First-principles data

At the r2SCAN+rVV10 level, HgCuCl₄ (#14) (remark: the magnetic order is undecided) shows a net moment of 0.2 μB per atom.
At the DFT-r2SCAN level, MnYGeO₅ (#15) shows a net moment of 0.0 μB per atom.
In experiments on AlVCo2 (Fm-3m), the saturation moment per atom is 0.46 μB (L2_1). At the DFT-r2SCAN level, AlVCo₂ (#225) shows a net moment of 0.5 μB per atom.
At the r2SCAN+rVV10 level, Cr₄Sb₂P₃ (#11) shows a net moment of 0.0 μB per atom.
According to DFT-r2SCAN, Zn₄Hf₅ (#139) has a net moment of 0.0 μB per atom.
At the r2SCAN+U level, Ga₄FeCu₃O₉ (#187) shows a net moment of 0.0 μB per atom.
According to DFT-r2SCAN, Ba(BF4)F (P21) has a net moment of 0.0 μB per atom.
At the DFT-r2SCAN level, Y₂Sr₃P₄ (#58) shows a net moment of 0.0 μB per atom.
At the DFT-r2SCAN level, Ir₂SiO₆ (#93) (remark: the magnetic order is undecided) shows a net moment of 0.0 μB per atom.
At the r2SCAN+rVV10 level, NaCl-type silver(I) iodide shows a net moment of 0.0 μB per atom.
According to DFT-r2SCAN, Cs₃SI (#129) has a net moment of 0.0 μB per atom.
At the DFT-r2SCAN level, In₄Ba₃O₉ (#155) shows a net moment of 0.0 μB per atom.
At the DFT-r2SCAN level, AlMnBa₂N₃ (#15) shows a net moment of 0.0 μB per atom.
According to DFT-r2SCAN, SnSi₅ (#11) has a net moment of 0.0 μB per atom.
According to r2SCAN+U, Fe₂NiSiO₆ (#147) has a net moment of 0.0 μB per atom.
According to DFT-r2SCAN, CrZn₃N₄ (#121) has a net moment of 0.0 μB per atom.